We ran DFT (PBE) on Ti$_{3}$W$_{9}$Al$_{4}$ (C2, no. 5) and found that its cell parameter a is 7.084 Å, its unit-cell parameter b is 7.104 Å, its c is 9.988 Å, its theoretical density is 12.60 g/cm3, its mean nearest-neighbour distance is 2.564 Å and its β angle of the conventional unit cell is 90.16 degrees.

We ran DFT (PBEsol) on Pb$_{2}$CdSn$_{3}$Te$_{6}$ (P4/mmm, no. 123) (uniaxial strain ∥ [110]: +0.5%) and found that its cell parameter a is 4.462 Å, its c is 18.79 Å, its theoretical density is 7.317 g/cm3, its mean nearest-neighbour distance is 3.080 Å, its min. Sn–1NN distance is 3.054 Å and its longest Sn–neighbour distance in the first coordination sphere is 3.183 Å.

We ran DFT (PBEsol) on Ba₂LaRuO₆ (P-1, #2) and found that its cell parameter a is 5.963 Å, its unit-cell parameter b is 5.968 Å, its c is 6.014 Å, its theoretical density is 6.624 g/cm3, its mean nearest-neighbour distance is 2.144 Å and its min. Ru–1NN distance is 1.954 Å.

We ran DFT (PBE) on La$_{2}$ZnTi$_{3}$O$_{10}$ (I-4m2, no. 119) ((001) in-plane biaxial strain of -0.5%) and found that its cell parameter a is 3.822 Å, its c is 27.61 Å, its theoretical density is 5.327 g/cm3, its mean nearest-neighbour distance is 1.988 Å, its min. La–1NN distance is 2.509 Å and its longest La–neighbour distance in the first coordination sphere is 2.932 Å.

We ran DFT (PBEsol) on Sn$_{3}$SeTe$_{2}$ (P-3m1, no. 164) (pressure: 4 GPa) and found that its cell parameter a is 4.279 Å, its c is 10.38 Å, its theoretical density is 6.963 g/cm3, its mean nearest-neighbour distance is 2.994 Å, its min. Te–1NN distance is 3.062 Å and its longest Te–neighbour distance in the first coordination sphere is 3.066 Å.

When InCu$_{7}$O$_{4}$ (R-3m, no. 166) (pressure: 4 GPa) is calculated with DFT (PBE), the cell parameter a is 6.209 Å, the c is 14.82 Å, the theoretical density is 6.280 g/cm3, the mean nearest-neighbour distance is 1.901 Å, the min. Cu–1NN distance is 1.796 Å and the longest Cu–neighbour distance in the first coordination sphere is 1.896 Å.

We ran DFT (PBE) on Pb$_{3}$Sn$_{2}$S$_{2}$Se$_{3}$ (R-3m, no. 166) and found that its cell parameter a is 4.292 Å, its c is 52.60 Å, its theoretical density is 6.888 g/cm3, its mean nearest-neighbour distance is 3.015 Å, its min. Sn–1NN distance is 2.953 Å and its longest Sn–neighbour distance in the first coordination sphere is 3.031 Å.

We ran DFT (PBE) on CsGeI$_{2}$Br (Pmmm, no. 47) (uniaxial strain ∥ [100]: +1%) and found that its cell parameter a is 4.522 Å, its unit-cell parameter b is 5.523 Å, its c is 8.184 Å, its theoretical density is 4.381 g/cm3, its mean nearest-neighbour distance is 3.154 Å and its min. Br–1NN distance is 2.762 Å.